DFT results

[optB88-vdW//rev-vdW-DF2] elementary step NH₃* → NH₂* + H* on EtCp-covered Ir(211) (1.6 EtCp nm⁻²), in-plane cell area 1.82 nm² (remark: the same calculation in rev-vdW-DF2 missed its lab check on clean surfaces' barriers): activation barrier relative to the adsorbed reactant = 0.91 eV, reverse activation barrier from the separately adsorbed products = 1.62 eV
[optB88-vdW//rev-vdW-DF2] decomposition of surface-bound CH₃CH₂CH₂CH₃ to surface-bound CH₃CH₂CH₂CH₂ and hydrogen adatom on Rh(100) (remark: the same calculation in rev-vdW-DF2 missed its lab check): activation barrier relative to the adsorbed reactant = 0.58 eV, ETS − E(gas-phase reactant) = -0.07 eV